DFT results

According to DFT (r2SCAN), Au3La2Zn5 in Ibam has an electrons per atom (filled shells, Zn 3d) of 10 and a band centre from the Fermi level (filled shells, Zn 3d) of -7.46 eV.